Calculated properties

We ran r2SCAN+rVV10 on the (021) surface of SnS (Cmcm) (ending in Sn over S, from the bulk band edges) and found that its E_vac − E_VBM is 4.8 eV. In experiments on SnS (Pnma), the ionisation energy is 4.71 eV (single crystal, 300 K, XPS).